According to PBEsol+SOC, Cu3TaS3Se (No. 160) (on the lattice of Cu3VS3Se) has a computed band gap of 1.7 eV.
According to PET-OMAD-S (machine-learned potential), Ta2NbV3 (R-3m) has a bulk modulus of 179 GPa.
According to r2SCAN meta-GGA, Mg2NiO3 (No. 164) has a net moment of 0.3 μB per atom.
At the DFT (PBEsol) level, MgCd2AsClI2 (No. 6) (remark: doubtful) shows a hole mass (harmonic mean over directions) of 0.324 m_e.
At the r2SCAN meta-GGA level, Ir2MgAl (No. 123) shows an energy of formation of -0.8 eV per atom.
At the r2SCAN+D3(BJ) level, ordered LaTe0.25Se0.75At (No. 8) shows a volume of 40 Å³ per atom.
According to r2SCAN+rVV10, CoPdGe2Si2 (No. 166) has an energy of formation of -0.2 eV per atom.
According to SevenNet-l3i5 (machine-learned potential), LaNaOTe (No. 129) has a shear modulus (Hill average) of 21.90 GPa, a Young's modulus (Hill average) of 57.00 GPa, an elastic constant C11 of 88.74 GPa, an elastic constant C12 of 45.14 GPa, an elastic constant C13 of 27.85 GPa and an elastic constant C33 of 63.38 GPa.
According to GFN1-xTB (tight binding), Ru7Cu (No. 225) (remark: without LO-TO splitting) has a top optical phonon of 157 cm⁻¹.
At the PBEsol+DMFT level, HfTiWSi6 (No. 3) shows a largest lasting moment of a d shell in the paramagnet of 0.000 μB, a largest instantaneous moment of a d shell of 1.629 μB and a mass enhancement of the quasiparticles of 1.039.
At the vdW-DF2 level, RbLi2SeCl (No. 107) (remark: without LO-TO splitting) shows a top optical phonon of 428 cm⁻¹.
At the r2SCAN meta-GGA level, Nb5Mo3 (No. 123) (remark: without LO-TO splitting) shows a top optical phonon of 250 cm⁻¹.
At the r2SCAN meta-GGA level, Zr3CdC (Pm-3m) (on the lattice of Zr3InC) shows a mean distance to the nearest neighbour of 2.473 Å and a mean distance from the Cd site to its 12 nearest neighbours of 3.230 Å.
According to r2SCAN meta-GGA, PdPt2Sn4 (No. 8) has a volume of 21 Å³ per atom.
According to HSE06 hybrid DFT, BeAg2TiSe4 (I-42m) has a computed band gap of 1.6 eV.
At the PET-OMAD-S (machine-learned potential) level, Pb6SeTe5 (No. 12) shows a volume of 33 Å³ per atom.